dried non-crystalline SiO₂ with strained, surface-exposed Si and free OH at an areal density of 1.4 nm⁻², Cl atom (in ClF; bonded to F, and to O of the surface) of reacted ClF3 (split into ClFO (with O from the slab, with no bond to the surface) and 2 × F (on Si)), surface coverage 0.69 nm⁻² | r2SCAN ΔSCF on r2SCAN+rVV10 geometries (remark: not checked against measurements; one small patch, and a learned potential made the glass; the surface is metastable, as it has a lower form; other products may be lower; less sure, as electrons probably drifted into a level that the hole pulls down) | EB(Cl 2p3/2) − EB(Cl 2p3/2 of Cl bonded to 3 F in gas-phase ClF₃): -1.74 eV | Cl 2p3/2 core-level shift minus its initial-state part, relative to Cl bonded to 3 F in gas-phase ClF₃: -0.95 eV
hydroxyl-covered (0001) face of alpha-Al₂O₃ bearing 15.3 bridged OH groups per square nanometre, Cl atom (in Cl3Hf; bonded to Hf; accepting an H bond from O; Cl-Hf 2.44 Å) of the adsorbed product of the step O-H* + HfCl4 → O-HfCl3* + HCl, surface coverage 0.73 nm⁻² | r2SCAN ΔSCF on r2SCAN+rVV10 geometries (remark: not checked against measurements; the product may have lower forms) | Cl 2p3/2 binding energy minus that of Cl bonded to Hf in gaseous HfCl₄: -3.68 eV | initial-state contribution to the Cl 2p3/2 core-level shift relative to Cl bonded to Hf in gas-phase HfCl₄: -2.82 eV | Cl 2p3/2 core-level shift minus its initial-state part, relative to Cl bonded to Hf in gas-phase HfCl₄: -0.86 eV
Mo(110) slab with a p(2×1) array of O adatoms in threefold-coordinated hollows (½ monolayer), Cl atom (in BCl2; bonded to B) of reacted BCl3 (split into BCl2 (on Mo and O) and Cl (on Mo)), surface coverage 0.89 nm⁻² | r2SCAN ΔSCF on r2SCAN+rVV10 geometries (remark: not checked against measurements; other products may be lower) | Cl 2p3/2 core-level shift (CLS) from Cl bound to B in gas-phase BCl₃ after conversion to the vacuum scale by adding the adsorbate-free surface's work function: -1.43 eV | initial-state contribution to the chlorine 2p3/2 chemical shift from chlorine bonded to boron in BCl₃ vapour, corrected by adding the adsorbate-free substrate's work function: 0.31 eV | final-state contribution to the Cl 2p3/2 core-level shift relative to Cl bonded to B in gas-phase BCl₃, with the work function of the adsorbate-free surface added: -1.74 eV
Si(100)-(2×1), with one Cl on each dimer atom, Cl atom (bonded to Al; one of 3 alike) of intact adsorbed AlCl3, coverage 0.85 per nm² | r2SCAN ΔSCF on r2SCAN+rVV10 geometries (remark: not checked against measurements) | Cl 2p3/2 binding energy minus that of Cl bonded to Al in gaseous AlCl₃: -2.28 eV | initial-state contribution to the Cl 2p3/2 core-level shift relative to Cl bonded to Al in gas-phase AlCl₃: -0.94 eV | Cl 2p3/2 core-level shift minus its initial-state part, relative to Cl bonded to Al in gas-phase AlCl₃: -1.34 eV
pristine surface of amorphous InGaZnO₄, Cl atom (bonded to 2 Zn of the surface) of reacted Cl2 (split into Cl (on Zn) and Cl (on O and Zn)), surface coverage 0.86 nm⁻² | HSE06 ΔSCF on r2SCAN+rVV10 geometries (remark: not checked against measurements; one small patch, and a learned potential made the glass; other products may be lower) | ΔEB(Cl 2p3/2) relative to Cl-bound Cl in Cl₂ gas: -2.86 eV
Ir(111)-(2×2)-O (θ = 1/4, fcc sites), Cl atom (bonded to Ir of the surface) of reacted HCl (split into Cl (on Ir) and H (on Ir)), surface coverage 0.98 nm⁻² | r2SCAN ΔSCF on r2SCAN+rVV10 geometries (remark: not checked against measurements; other products may be lower) | Cl 2p3/2 core-level shift (CLS) from Cl bound to H in gas-phase HCl after conversion to the vacuum scale by adding the adsorbate-free surface's work function: -4.86 eV | initial-state contribution to the chlorine 2p3/2 chemical shift from chlorine bonded to hydrogen in HCl vapour, corrected by adding the adsorbate-free substrate's work function: -0.40 eV | final-state contribution to the Cl 2p3/2 core-level shift relative to Cl bonded to H in gas-phase HCl, with the work function of the adsorbate-free surface added: -4.46 eV
hydroxylated monoclinic HfO2(-111), with 2.3 terminal OH and 2.3 bridging OH per nm², Cl atom (in Cl3Zr; bonded to Zr) of the adsorbed product of the step O-H* + ZrCl4 → O-ZrCl3* + HCl, coverage 0.76 per nm² | r2SCAN ΔSCF on r2SCAN+rVV10 geometries (remark: not checked against measurements; the product may have lower forms) | Cl 2p3/2 binding energy minus that of Cl bonded to Zr in gaseous ZrCl₄: -2.26 eV | initial-state contribution to the Cl 2p3/2 core-level shift relative to Cl bonded to Zr in gas-phase ZrCl₄: -1.29 eV | Cl 2p3/2 core-level shift minus its initial-state part, relative to Cl bonded to Zr in gas-phase ZrCl₄: -0.97 eV
bare Ru(0001), Cl atom (in ClMoO2; bonded to Mo) of the adsorbed product of the step MoO2Cl2 → MoO2Cl* + Cl*, coverage 0.99 per nm² | r2SCAN ΔSCF on r2SCAN+rVV10 geometries (remark: not checked against measurements; the product may have lower forms) | Cl 2p3/2 core-level shift (CLS) from Cl bound to Mo in gas-phase MoO₂Cl₂ after conversion to the vacuum scale by adding the adsorbate-free surface's work function: -3.06 eV | initial-state contribution to the chlorine 2p3/2 chemical shift from chlorine bonded to molybdenum in MoO₂Cl₂ vapour, corrected by adding the adsorbate-free substrate's work function: -0.74 eV | final-state contribution to the Cl 2p3/2 core-level shift relative to Cl bonded to Mo in gas-phase MoO₂Cl₂, with the work function of the adsorbate-free surface added: -2.32 eV
clean (110) surface of RuAl, Cl atom (bonded to Si, and to Ru of the surface; one of 2 alike) of intact adsorbed SiMeCl3, surface coverage 1.00 nm⁻² | PBEsol ΔSCF on r2SCAN+rVV10 geometries (remark: not checked against measurements; at best metastable, as a reacted form is lower) | core-level Cl 2p3/2 binding-energy shift (relative to Cl bonded to Si in gaseous SiMeCl3, after adding the adsorbate-free surface's work function): -1.03 eV
Cu(111) (clean surface), Cl atom (bonded to 3 Cu of the surface; one of 3 alike) of reacted SnCl4 (split into Cl2Sn (on Cu) and 2 × Cl (on Cu)), surface coverage 1.14 nm⁻² | r2SCAN ΔSCF on r2SCAN+rVV10 geometries (remark: not checked against measurements; other products may be lower) | Cl 2p3/2 core-level shift (CLS) from Cl bound to Sn in gas-phase SnCl₄ after conversion to the vacuum scale by adding the adsorbate-free surface's work function: -3.13 eV | initial-state contribution to the chlorine 2p3/2 chemical shift from chlorine bonded to tin in SnCl₄ vapour, corrected by adding the adsorbate-free substrate's work function: -0.26 eV | final-state contribution to the Cl 2p3/2 core-level shift relative to Cl bonded to Sn in gas-phase SnCl₄, with the work function of the adsorbate-free surface added: -2.87 eV
Rh(111) (clean surface), Cl atom (in AlCl2; bonded to Al) of the adsorbed product of the step AlCl3 → AlCl2* + Cl*, surface coverage 1.01 nm⁻² | r2SCAN ΔSCF on r2SCAN+rVV10 geometries (remark: not checked against measurements; the product may have lower forms) | Cl 2p3/2 core-level shift (CLS) from Cl bound to Al in gas-phase AlCl₃ after conversion to the vacuum scale by adding the adsorbate-free surface's work function: -2.97 eV | initial-state contribution to the chlorine 2p3/2 chemical shift from chlorine bonded to aluminum in AlCl₃ vapour, corrected by adding the adsorbate-free substrate's work function: -0.79 eV | final-state contribution to the Cl 2p3/2 core-level shift relative to Cl bonded to Al in gas-phase AlCl₃, with the work function of the adsorbate-free surface added: -2.18 eV
bare (010) surface of NiSi (space group Pnma, b < a and b < c), Cl atom (bonded to W, and to Si of the surface; one of 2 alike) of intact adsorbed WOCl4, surface coverage 0.89 nm⁻² | RPBE ΔSCF on r2SCAN+rVV10 geometries (remark: not checked against measurements; the thin slab distorts; the surface is metastable, as it has a lower form; at best metastable, as a reacted form is lower) | Cl 2p3/2 core-level shift (CLS) from Cl bound to W in gas-phase WOCl₄ after conversion to the vacuum scale by adding the adsorbate-free surface's work function: -2.21 eV